{"formula": "Sc3Si6N11", "sg": "P4bm, no. 100", "xc": "r2SCAN+rVV10", "density [g/cm³]": 3.38, "energy above competing phases [meV/atom]": 147, "cohesive energy [eV/atom]": 6.18}
{"formula": "AgLuGe", "sg": "P-62m, no. 189", "case": "(11-22)-oriented surface", "xc": "r²SCAN", "surface energy [J/m²]": 1.42}
{"formula": "BiAlZnTe", "sg": "R3m, no. 160", "case": "(11-20)-oriented surface", "xc": "r2SCAN+rVV10", "surface energy [J/m²]": 0.49}
{"formula": "Hg4Te3Se", "sg": "P-4m2, no. 115", "xc": "r2SCAN+rVV10", "magnetic moment [μB per atom]": 0.00}
{"formula": "matlockite-type SrClF", "sg": "P4/nmm, no. 129", "xc": "G₀W₀@r2SCAN", "calculated band gap by G0W0 [eV]": 9.25}
{"formula": "Be2IrTi", "sg": "Fm-3m, no. 225", "xc": "r²SCAN", "volume [Å³ per atom]": 11.3}
{"formula": "FeSi-type RuGe", "xc": "r²SCAN", "volume [Å³ per atom]": 14.3}
{"formula": "AlYN2", "sg": "Pna21, no. 33", "case": "(210)-oriented surface", "xc": "r²SCAN", "surface energy [J/m²]": 1.55}
{"formula": "CrSnSe3", "sg": "R-3", "case": "scheme: MBD-FI, parts: layers", "xc": "HSE06+TS (on r2SCAN+rVV10's structures)", "exfoliation energy in HSE06+TS [meV/Å²]": 24.0}
{"formula": "Al3Ti2Li", "sg": "P4/mmm, no. 123", "xc": "r²SCAN", "magnetic moment [μB per atom]": 0.00}
{"formula": "Tl2Pt2O7", "sg": "Fd-3m", "case": "neutral O vacancy", "xc": "r²SCAN", "change of the net moment by a vacancy [μB]": 0.00}
{"formula": "Bi4As2Se3", "sg": "P-3m1, no. 164", "xc": "HSE", "calculated least direct gap [eV]": 0.61, "calculated band gap with spin-orbit coupling [eV]": 0.00}
{"formula": "orthorhombic antiperovskite Ca3SiO", "sg": "Pnma, no. 62", "xc": "r2SCAN+rVV10", "formation energy [eV per atom]": -1.68}
{"formula": "BaK4I6", "sg": "Cmcm, no. 63", "xc": "r2SCAN+rVV10", "shear modulus [GPa]": 6, "Young's modulus [GPa]": 17}
{"formula": "IrSc6O12", "sg": "R-3, no. 148", "xc": "HSE", "calculated least direct gap [eV]": 2.13, "calculated band gap with spin-orbit coupling [eV]": 1.93}
{"formula": "ScBa3Sb3", "sg": "P21/c, no. 14", "xc": "r2SCAN+rVV10", "volume [Å³ per atom]": 40.6}